DFT results

strained cells' levels (r2SCAN, without spin-orbit coupling) run on K3Sb (P63/mmc) finished: CBM deformation potential E_def = 0.6 eV
strained cells' levels (r2SCAN, without spin-orbit coupling) run on SbSe2 (Cmc2_1) finished: CBM deformation potential E_def = 1.9 eV
strained cells' levels (r2SCAN, without spin-orbit coupling) run on ordered Mg0.5Hg0.5Se (Pmn2_1), temperature: 600, bands: hse06, carriers: electrons, doping: 19 finished: CBM deformation potential E_def = 3.5 eV
strained cells' levels (r2SCAN, without spin-orbit coupling) run on stannite Cu2ZnGeS4 finished: CBM deformation potential E_def = 6.4 eV
strained cells' levels (r2SCAN, without spin-orbit coupling) run on CuGaSnSe4 (I-4) finished: CBM deformation potential E_def = 2.1 eV
strained cells' levels (r2SCAN, without spin-orbit coupling) run on ordered Ge0.5Si0.5S2 (I-4) finished: CBM deformation potential E_def = 0.7 eV
strained cells' levels (r2SCAN, without spin-orbit coupling) run on BaCu2Te2 (Pnma) finished: CBM deformation potential E_def = 1.3 eV
strained cells' levels (r2SCAN, without spin-orbit coupling) run on ordered AgInTe1.5S0.5 (C2) finished: CBM deformation potential E_def = 5.0 eV